Computed values

At the HSE06 level, Co3Rh2NiAl6 (space group Immm, No. 71) shows a near-Fermi-level density of states (DOS, window half-width ≈ 0.4 eV) of 0.321 states/eV per atom. At the TM level, the Al_Sn[0] defect in Pt5AlSn (space group P4/mmm, No. 123) (28 atoms/cell) shows a near-Fermi-level density of states (DOS, window half-width ≈ 0.4 eV) of 0.514 states/eV per atom. At the r²SCAN level, the Br_C defect in aluminium tetraoxycarbide (space group Cmc21, No. 36) (1 out of 6) shows a cell spin magnetic moment of 1 μB and a largest local magnetic moment (spin contribution) of 0.088 μB. According to r²SCAN, the V_La[0] defect in LaHfGe3 (space group P63/mmc, No. 194) (30-atom supercell, elemental reference states) has a formation energy E_f of 5.08 eV. According to r²SCAN+SOC, a neutral Sr vacancy in SrAl (space group Cmcm) (32-atom cell, Al-rich) (remark: doubtful: it includes the strain energy of another functional's geometry) has a formation energy E_f of 0.58 eV. At the rVV10 level, IrNi2(0 0 1) surface (space group I4/mmm, No. 139) (5.1 Å slab) (remark: doubtful) shows a near-Fermi-level density of states (DOS, window half-width ≈ 0.2 eV) of 1.961 states/eV per atom. According to mBEEF, Cu substituting for Pt in ZrPtSi (space group P63mc) (1 in 12) has a near-Fermi-level density of states (DOS, window half-width ≈ 0.4 eV) of 0.285 states/eV per atom. At the PET-MAD-S 1.6 (machine-learned potential) level, ordered Na0.5Li0.5RaAgAs2 (space group C222, No. 21) shows a vt (polycrystal) of 2.003 km/s and a Debye temperature from elastic wave velocities of 227.3 K.